Q: What does DFT (r2SCAN) give for rhombohedral NaMo<sub>4</sub>S<sub>8</sub> in R3m?
A: The magnetic moment is 0.0 μB/atom.

Task: estimate the DFT (r2SCAN) result for LiMn4AsS3 in P3m1.
Answer: magnetic moment 0.0 μB/atom

Q: What does DFT (r2SCAN) give for orthorhombic LiCu<sub>3</sub>Si in Cmcm?
A: The magnetic moment is 0.0 μB/atom.

Task: estimate the DFT-PBE result for monoclinic NiSO<sub>4</sub>·H<sub>2</sub>O in C2/c.
Answer: magnetic moment 0.0 μB/atom

Task: estimate the r²SCAN+U result for monoclinic MnB<sub>2</sub>O<sub>4</sub> in P2<sub>1</sub>.
Answer: magnetic moment 0.0 μB/atom

Task: estimate the r²SCAN+rVV10 result for Mg2NiH4 in C2/c.
Answer: magnetic moment 0.0 μB/atom

Q: What does r²SCAN+rVV10 give for tetragonal Cs<sub>2</sub>PbCrCl<sub>6</sub> in I4/m (remark: the magnetic order is undecided)?
A: The magnetic moment is 0.0 μB/atom.

Q: What does DFT-PBE give for cubic germanium(IV) oxide (GeO<sub>2</sub>) in I2<sub>1</sub>3?
A: The magnetic moment is 0.0 μB/atom.

Task: estimate the DFT (r2SCAN) result for AgPdF4 in P21/c.
Answer: magnetic moment 0.0 μB/atom

Task: estimate the r²SCAN+U+rVV10 result for monoclinic FeBr<sub>2</sub>Cl in C2/c.
Answer: magnetic moment 0.0 μB/atom

Q: What does DFT (r2SCAN) give for hexagonal LiRhB in P6<sub>3</sub>/mmc?
A: The magnetic moment is 0.0 μB/atom.

Task: estimate the DFT (r2SCAN) result for triclinic SrCaMgIrO<sub>6</sub> in P1.
Answer: magnetic moment 0.0 μB/atom

Task: estimate the DFT (r2SCAN) result for TbNi2Al5 in Immm (remark: 4f moments left out).
Answer: magnetic moment 0.0 μB/atom

Task: estimate the r²SCAN+rVV10 result for hexagonal tripotassium bismuthide in P6<sub>3</sub>/mmc.
Answer: magnetic moment 0.0 μB/atom

Q: What does HSEsol give for tetragonal NaLi<sub>3</sub>Cl<sub>4</sub> in I-42m?
A: The magnetic moment is 0.0 μB/atom.

Q: What does DFT-PBE give for hexagonal Laves phase CeOs<sub>2</sub>?
A: The magnetic moment is 0.0 μB/atom.

Q: What does DFT (r2SCAN) give for tetragonal FeWO<sub>4</sub>Cl in P4/nmm?
A: The magnetic moment is 0.0 μB/atom.

Q: What does r²SCAN+rVV10 give for orthorhombic LiSrSbF<sub>6</sub> in Pmn2<sub>1</sub>?
A: The magnetic moment is 0.0 μB/atom.

Task: estimate the DFT (r2SCAN) result for Tl6TeO12 in R-3.
Answer: magnetic moment 0.0 μB/atom

Task: estimate the DFT-PBE result for trigonal Mg<sub>2</sub>Hf<sub>7</sub>Os<sub>3</sub>Rh<sub>6</sub> in P-3m1.
Answer: magnetic moment 0.0 μB/atom

Task: estimate the DFT (r2SCAN) result for Na7CuF9 in P1 (remark: the magnetic order is undecided).
Answer: magnetic moment 0.1 μB/atom

Q: What does r²SCAN+rVV10 give for EuF2 in Fm-3m (remark: the magnetic order is undecided)?
A: The magnetic moment is 2.3 μB/atom.

Q: What does DFT (r2SCAN) give for TaAuZn in F-43m?
A: The magnetic moment is 0.0 μB/atom.

Q: What does DFT (r2SCAN) give for hexagonal OsIrZn<sub>2</sub> in P6<sub>3</sub>/mmc?
A: The magnetic moment is 0.0 μB/atom.

Q: What does DFT-PBE give for cubic Nb<sub>7</sub>Ga in Im-3m?
A: The magnetic moment is 0.0 μB/atom.

Task: estimate the r²SCAN+rVV10 result for trigonal Ra<sub>3</sub>Ba<sub>5</sub>Pb<sub>4</sub> in P-3m1.
Answer: magnetic moment 0.0 μB/atom

Q: What does DFT (r2SCAN) give for orthorhombic sodium iridate (Na<sub>2</sub>IrO<sub>3</sub>) in Immm?
A: The magnetic moment is 0.0 μB/atom.

Q: What does r²SCAN+rVV10 give for monoclinic NaYSi<sub>2</sub>O<sub>4</sub>(OH)<sub>4</sub> in C2?
A: The magnetic moment is 0.0 μB/atom.

Q: What does hybrid DFT (HSE06) give for tetragonal Cs<sub>2</sub>SbF<sub>5</sub> in I4mm?
A: The magnetic moment is 0.0 μB/atom.

Task: estimate the DFT (r2SCAN) result for orthorhombic BaCoMnOS<sub>2</sub> in Pmm2.
Answer: magnetic moment 0.0 μB/atom

Task: estimate the DFT (r2SCAN) result for monoclinic ScOs<sub>2</sub>O<sub>6</sub> in P2<sub>1</sub>/m (remark: the magnetic order is undecided).
Answer: magnetic moment 0.1 μB/atom

Q: What does DFT-PBE give for orthorhombic gadolinium(III) sulfide (Gd<sub>2</sub>S<sub>3</sub>) in Pnma?
A: The magnetic moment is 0.0 μB/atom.